Compound  Symmetry  Case  Theory  Remark  Result
a-Al$_2$O$_3$ (7.2 F/nm²)  -  N atom (bonded to 3 Si, and to Al of the surface) of intact adsorbed trisilylamine, coverage 0.90 × 10¹⁴ cm⁻²  r2SCAN ΔSCF on r2SCAN+rVV10 geometries  its lab check passed, but had no case like this; one small patch, and a learned potential made the glass; the surface is metastable, as it has a lower form  core-level N 1s binding energy (from the vacuum level of the adsorbate-free surface, calibrated to one measured line) 405.29 eV
W(110) slab with a CH adsorbate layer  -  supercell area of 1.14 nm²  rev-vdW-DF2  -  work function (7.0 per nm²) 4.32 eV; mean Bader charge per adsorbate (7.0 per nm²) -0.99 e; work function (8.8 per nm²) 4.41 eV; mean Bader charge per adsorbate (8.8 per nm²) -0.95 e; work function (10.5 per nm²) 4.44 eV; mean Bader charge per adsorbate (10.5 per nm²) -0.92 e
gaseous WI5⁺  -  cation of: tungsten pentaiodide  ωB97M-V//ωB97X-D3(BJ)  a ground state's spin is unsure; the ion may have a lower form  ground-state spin multiplicity 1
a-Ta$_2$O$_5$ with an OH site density of 4.7 sites/nm²  -  reaction Ru(chd)(CO)3 → Ru(chd)(CO)2* + CO (Ru(chd)(CO)3 = tricarbonyl(1,3-cyclohexadiene)ruthenium), surface cell area 1.27 nm²  r2SCAN+rVV10  this method missed its lab check on barriers; a lower path may exist; one patch of a glass that a learned potential made; the slab has a lower form  activation barrier (from the adsorbed state) 1.62 eV; transition-state energy (relative to the separated reactants) 0.51 eV
clean TiSi$_2$(001) with the C54 structure  -  reaction HfCl4 → HfCl3* + Cl* at a full inhibitor layer of butanethiol (bound by BuSH → C4H9S* + H*; 5.1 per nm²), surface cell area 1.57 nm²  r2SCAN+rVV10  an unconfirmed saddle; the inhibitors move aside, over an unknown barrier; the slab has a lower form  Bader charge of the reacting Hf atom at the transition state 2.22 e; Bader charge of the reacting Cl atom at the transition state -0.68 e
zinc-blende gallium phosphide  -  Si–vacancy pair moving on the Ga sublattice, path: the lowest for long-range travel, charge -2  r2SCAN  not checked against measurements  migration barrier at a hydrostatic volume change of -1.5% 2.528 eV; migration barrier at a hydrostatic volume change of +1.5% 2.557 eV; migration barrier at +2% biaxial strain in the (001) plane in the most favourable orientation 2.437 eV; migration barrier at -1% strain under uniaxial stress along [110] in the most favourable orientation 2.472 eV; migration barrier at +1% strain under uniaxial stress along [110] in the most favourable orientation 2.528 eV
substitution of H$_2$NSO$_3$⁻ for H$_2$O in aqueous [Ru(H$_2$O)$_6$]³⁺ to form [Ru(H$_2$NSO$_3$)(H$_2$O)$_5$]²⁺  -  ligand, in any protonation state: sulfamate  ωB97M-V/SMD//B3LYP-D4 with no outer waters  this method missed its lab check; the method's mean absolute error on like measurements is 8.1 log units  log10 of the binding constant at 25 °C 9.6; standard Gibbs energy of reaction at 25 °C -54.9 kJ/mol
gaseous Ti(OtBu)2  -  name: bis(tert-butoxo)titanium  binary-encounter-Bethe (BEB) theory on Hartree-Fock orbitals with an ωB97M-V threshold  not checked against measurements; Hartree-Fock's electronic state may differ from DFT's  peak total electron-impact ionization cross section 27.4 Å²; electron energy at the peak of the ionization cross section 79 eV
gas-phase dissociative electron attachment e⁻ + WPhF5 → WPhF4 + F⁻  -  -  r2SCAN-D4//ωB97X-D3(BJ)  not checked against measurements  thermochemical threshold energy at 0 K 1.16 eV
electron-induced dipolar dissociation (DD) of an isolated TaI molecule into Ta⁺ and I⁻  -  -  CCSD(T)//ωB97X-D3(BJ)  not checked against measurements; a ground state's spin is unsure; an atom's spin-orbit lowering may be too small  thermochemical threshold energy at 0 K 6.99 eV
a free-standing (100) film of 6 cation layers cut from antipolar orthorhombic (Pbca) Hf0.5Zr0.5O2  -  indexed on a 10.0 × 5.2 × 5.1 Å cell, Hf and Zr in alternate planes, with 3 H2O taken up on each face per 27 Å² cell  one-shot HSE06 on r2SCAN+rVV10 orbitals and geometries  not checked against measurements; some molecules are loosely bound and turn easily; sensitive to the arrangement of H; the k-mesh can miss a band edge  electron affinity (from the bulk band edge, face with the higher vacuum level) 2.92 eV; electron affinity (from the bulk band edge, face with the lower vacuum level) 1.54 eV
intermediate species in the vapor-phase ligand exchange of TiI₄ with AlH(CH₃)₂ producing TiHI₃ and Al(CH₃)₂I  -  singlet, both breaking and forming bonds present  PBE0-D3(BJ)//ωB97X-D3(BJ)  not checked against measurements  enthalpy at 298 K relative to the separated reactants -95.9 kJ/mol
c-silicon  -  W on a lattice site, charge 0, spin 1, about Td symmetry, nucleus: Si with 3 Si at 2.36 Å and 1 W at 2.45 Å, 2.45 Å from the atom with the most spin, mean of 4 alike  HSE06  the isotropic part lacks core polarization  isotropic ²⁹Si hyperfine coupling a 34.0 MHz; axial ²⁹Si hyperfine coupling b (A∥ = a + 2b) 1.30 MHz
amorphous InGaZnO_x (In/Ga/Zn molar ratio 10/1/1)  -  O atom (bonded to 4 In; 3.00 Å from the defect) at an O vacancy holding one H (charge +1; as H on metal; the missing O was bonded to 3 In; nearest metals In at 2.0 Å, In at 2.3 Å, In at 2.4 Å, In at 3.1 Å and In at 3.6 Å)  r2SCAN  not checked against measurements; a learned potential made the glass; without the cell's charged background, about 0.2 eV higher per unit of positive charge; with the core hole its sign may differ  initial-state O 1s binding-energy shift (relative to its element's mean in the defect-free film) 0.25 eV; initial-state O 1s binding-energy shift (relative to the same atom without the defect) 0.10 eV
the reaction CHNH* → CNH* + H* on Al/Rh-terminated RhAl(110)  -  -  optB88-vdW//rev-vdW-DF2  the same calculation in rev-vdW-DF2 missed its lab check  activation barrier from the adsorbed reactant 1.25 eV
Mo (molybdenum)  Im-3m  exchange of a solute Ag atom with a neighboring Mo vacancy, d = 2.73 Å, Δ(x, y, z) = (0.5, 0.5, 0.5) in fractional coordinates  RPBE  not checked against measurements  energy barrier 0.53 eV
amorphous In-Ga-Zn oxide (In:Ga:Zn = 3:2:1)  -  O atom (neighbours In at 2.07 Å (which has 4 O), In at 2.11 Å (5 O), In at 2.26 Å (6 O); 2.43 Å from the defect) at interstitial H (charge 0; as H on metal; nearest metals Ga at 1.9 Å, In at 2.4 Å, In at 2.5 Å, In at 2.6 Å and Ga at 2.9 Å)  LAK on r2SCAN geometries  a learned potential made the glass; this form is never the stable one in HSE06  isotropic ¹⁷O hyperfine coupling -22.3 MHz; principal ¹⁷O hyperfine value (smallest in size) -10.7 MHz; principal ¹⁷O hyperfine value (middle in size) -11.2 MHz; principal ¹⁷O hyperfine value (largest in size) -44.9 MHz
amorphous SiO2 with 4.1 OH per nm²  -  C atom (in a molecule with no bond to the surface; bonded to H, O and 2 C) of intact adsorbed iPrOH, coverage 0.69 per nm²  r2SCAN ΔSCF on r2SCAN+rVV10 geometries  its lab check passed, but had no case like this; one small patch, and a learned potential made the glass; the surface is metastable, as it has a lower form  core-level C 1s binding energy (from the vacuum level of the adsorbate-free surface, calibrated to one measured line) 292.06 eV
non-crystalline InGaZnO$_4$ formed by cooling at 270 kelvin per picosecond  -  O atom (bonded to 1 In and 2 Ga; 3.77 Å from the defect) at an O vacancy (charge +2; the missing O was bonded to 2 Ga and 1 Zn; nearest metals Ga at 2.1 Å, Ga at 2.7 Å, Zn at 2.7 Å, Ga at 3.4 Å and Zn at 3.9 Å)  HSE06 on r2SCAN geometries  such values missed their lab check; a learned potential made the glass  quadrupole coupling C_Q of ¹⁷O 5.87 MHz
gas-phase reaction Zr(NEtMe)4 + HF → ZrF(NEtMe)3 + HNEtMe  -  -  PBE0-D3(BJ)  -  magnitude of the transition state's imaginary frequency 102 cm-1; F-H distance in the transition state (breaking bond) 1.046 Å; Zr-N distance in the transition state (breaking bond) 2.184 Å; N-H distance in the transition state (forming bond) 1.409 Å; Zr-F distance in the transition state (forming bond) 3.066 Å
SnO2 (P42/mnm) with Nb on 6.25% of the Sn sites (1.7×10²¹ cm⁻³)  -  periodic array of neutral dopants, at the undoped r2SCAN lattice, no spin-orbit coupling  r2SCAN  the same calculation in HSE06 missed its lab check; dopant states pin the Fermi level, so the carrier count is an estimate  rise of the absorption edge (undoped host with as many electrons in rigid bands) 0.747 eV; optical effective mass (undoped host with as many electrons in rigid bands) 0.309 m_e; unscreened plasma energy (undoped host with as many electrons in rigid bands) 1.21 eV
an antiparallel bilayer of WS2 on MoS2 in AbA BaB stacking  -  sites lettered from the bottom, anions in capitals, strained to a common lattice, doped by two symmetric gates, carriers at 300 K, atoms held fixed  rev-vdW-DF2  not checked against measurements  share of the carriers on layer 1 from the bottom with 0.3×10¹³ electrons per cm² 0.89; share of the carriers on layer 2 from the bottom with 0.3×10¹³ electrons per cm² 0.11; share of the carriers on layer 1 from the bottom with 1×10¹³ electrons per cm² 0.84; share of the carriers on layer 2 from the bottom with 1×10¹³ electrons per cm² 0.16; share of the carriers on layer 1 from the bottom with 3×10¹³ electrons per cm² 0.74; share of the carriers on layer 2 from the bottom with 3×10¹³ electrons per cm² 0.26
hydroxylated monoclinic ZrO2(-111), with 4.5 bridging OH per nm²  -  Cl atom (bonded to Hf, and to Zr of the surface; one of 2 alike) of intact adsorbed HfCl4, coverage 0.75 per nm²  r2SCAN+rVV10  a bond of the surface opens  bond length Cl-Hf 2.45 Å; bond length Cl-Zr (to the surface) 2.90 Å; height above the adsorbate-free surface's top heavy atom 1.2 Å
reaction Ru(tmm)* → Ru(CH2C(CH)CH2)* + H* on Al-terminated RuAl(100)  -  tmm: trimethylenemethane  r2SCAN+rVV10//rev-vdW-DF2  the same calculation in rev-vdW-DF2 missed its lab check; the barrier may be too low, as DFT didn't follow the whole path  activation barrier from the adsorbed reactant 1.81 eV
isolated Ru atom on suspended defect-free single-layer h-BN, strained 2% biaxially in tension  -  -  HSE06+rVV10 on r2SCAN+rVV10 geometries  the same calculation in r2SCAN+rVV10 missed its lab check  binding energy (at its deepest site, against the free atom, positive if bound) 0.98 eV; energy relative to the free atom (at the transition state for passing through) 4.71 eV
SiO$_2$ on Si(001)  -  Si dangling bond (backed by three Si, a centre of the Pb family) near the interface, distance from interface 1 into the Si: 1.0 Å  HISS  one site in one model; the same calculation in HSE06 failed its lab check  transition level above valence band of Si (0/-1) 1.10 eV
gas-phase ion-pair formation e⁻ + Si(NEtMe)(OMe)2 → Si(OMe)2⁺ + NEtMe⁻ + e⁻  -  -  r2SCAN-D4//ωB97X-D3(BJ)  not checked against measurements  thermochemical threshold energy at 0 K 9.74 eV
TiN(111), with a full layer of O in the places of the next N, and H on one O in three  -  reaction O-H* + AlMe3 → O-AlMe2* + CH4 (AlMe3 = trimethylaluminium), 0.93 nm² cell  r2SCAN+rVV10  not checked against measurements  reaction energy (from the separated reactants to the adsorbed products) -2.31 eV; reaction energy (from the separated reactants to the separated products) -2.04 eV; reaction energy (from the separated reactants to the separated products, with the surface annealed) -2.47 eV; desorption energy of the gaseous product 0.27 eV
Ge–Sn oxidation by HO$_2$⁻(aq) in GeSn modeled as the GeH$_3$-SnH$_3$ cluster  -  oxidation by a one-step mechanism, 1 mol dm⁻³ etchant, 3 explicit water molecules added  ωB97M-V/C-PCM//B3LYP-D4  this method missed its lab check  Gibbs energy barrier at 25 °C (largest rise from the reactants or any minimum reached first) 96.6 kJ/mol; log10 of the Eyring rate per bond in s⁻¹ (25 °C, 1 mol/L of etchant) -4.1
Si$_3$N$_4$ capped with SiO$_2$  -  Si atom (bonded to 1 O at 1.64 Å and 3 N at 1.71 to 1.77 Å; 2.4 Å into the amorphous Si3N4 from the interface) in a stack  HSE06  one small model of the interface  intrinsic-atomic-orbital (IAO) charge of Si (ground state) 1.57 e
gaseous Ir(OH)  -  name: hydroxoiridium  PBE0-D3(BJ)//ωB97X-D3(BJ)  not checked against measurements; not a one-electron transition, so may not be a spectrum's first strong band  vertical ionization energy 8.69 eV; vertical electron affinity 1.26 eV
polar orthorhombic (Pca21) Hf$_{0.5}$Zr$_{0.5}$O$_2$ with Ge on 6.25% of the cation sites  -  film orientation (001), -3% biaxial strain, single quasi-random Hf$_{15}$Zr$_{15}$Ge$_2$O$_{64}$ supercell, lowest unconstrained path located for switching 32 formula units  HSE06 on r2SCAN+rVV10 geometries  -  computed band gap (at the transition state) 5.58 eV